Calculated properties

1. Fe21O23 [P1]: r2SCAN+U+rVV10 bulk modulus 167 GPa
2. Cu2BeSiTe4 [I-42m]: r2SCAN volume 25.1 Å³ per atom
3. Sc2S3 [R-3c]: r2SCAN bulk modulus 88 GPa
4. Sr2PbO4-type Cd2SnO4(010) surface: r2SCAN+rVV10 surface energy 1.33 J/m²
5. rhombohedral LaFeO3: HSE06 theoretical least direct gap 3.73 eV, density 6.69 g/cm³, energy above competing phases 8 meV/atom [measured: LaFeO3 (orthorhombic perovskite, Pbnm, Pnma): density = 6.705 g/cm³ (powder, XRD Rietveld refinement)]
6. CaNi2As2 [I4/mmm]: revTPSS volume 16.0 Å³ per atom
7. ordered KCd0.5Zn0.5F3 [Fm-3m]: r2SCAN bulk modulus 75 GPa
8. Ba2SiTe4 [P21/m]: r2SCAN net magnetic moment 0.00 μB per atom
9. NaGdTi2O6 [Pmn21], (010) surface: r2SCAN+U surface energy 1.08 J/m²
10. pseudocubic Si3P4 [P-43m]: LAK net magnetic moment 0.00 μB per atom
11. Zr5Sn3Si [P6_3/mcm]: r2SCAN net magnetic moment 0.00 μB per atom
12. CdAlAsSe [Pmn21], light: lamp, lifetime: 1, gap: HSE06, bands: semilocal: AMSET (on r2SCAN's bands) mobility of electrons in the cell 563.2 cm²/(V s), mobility of holes in the cell 74.0 cm²/(V s)
13. CdAsP [I212121]: r2SCAN formation energy -0.15 eV per atom
14. Ni2GaGe [P2_1/m]: r2SCAN+rVV10 net magnetic moment 0.00 μB per atom
15. AlSb [F-43m]: derived from the RPA on a second structure type (on r2SCAN's orbitals) absolute RPA energy difference from the rock-salt form 278 meV per atom
16. KSc2F7(110) surface [Cmmm]: r2SCAN ionization potential 9.03 eV